DFT results

exchange reaction WHF5(g) + AlH3(g) → WH2F4(g) + AlH2F(g) by ωB97X-D3(BJ) -> W-H distance (new bond in the first product) 1.67 Å, W-H Mayer bond order (new bond in the first product) 0.94, Hirshfeld charge on the W in the first product 0.83 e, Al-F distance (new bond in the second product) 1.66 Å, Al-F Mayer bond order (new bond in the second product) 1.08, Hirshfeld charge on the Al in the second product 0.61 e
exchange reaction WBr5(g) + SiH(CH3)3(g) → WHBr4(g) + SiBr(CH3)3(g) by ωB97X-D3(BJ) -> W-H distance (new bond in the first product) 1.67 Å, W-H Mayer bond order (new bond in the first product) 0.91, Hirshfeld charge on the W in the first product 0.38 e, Si-Br distance (new bond in the second product) 2.24 Å, Si-Br Mayer bond order (new bond in the second product) 1.06, Hirshfeld charge on the Si in the second product 0.37 e
exchange reaction WH(O)F3(g) + BH3(g) → WH2(O)F2(g) + BH2F(g) by ωB97X-D3(BJ) -> W-H distance (new bond in the first product) 1.69 Å, W-H Mayer bond order (new bond in the first product) 0.95, Hirshfeld charge on the W in the first product 0.80 e, B-F distance (new bond in the second product) 1.32 Å, B-F Mayer bond order (new bond in the second product) 1.21, Hirshfeld charge on the B in the second product 0.26 e